Task: estimate the HSE06 hybrid DFT result for an O vacancy with added H near the interface of amorphous HfO2 on amorphous SiO2 (1.5 Å into the amorphous SiO2 from interface 1) (remark: one site in one model; the passivant doesn't stay bonded at the defect; its depth differs with its charge; this method missed its lab check).
Answer: Fermi level above the amorphous HfO2 VBM at which charge states +3 and +1 have equal formation energy 2.26 eV